Calculated properties

Within DFT-r2SCAN, CoMnO3 in R-3 is found to have an a-axis lattice constant of 4.903 Å, a c of 13.64 Å, a density of 5.679 g/cm3 and a mean nearest-neighbor separation of 1.898 Å. As measured, it has a = 4.933, c = 13.71 Å (ilmenite, 298 K).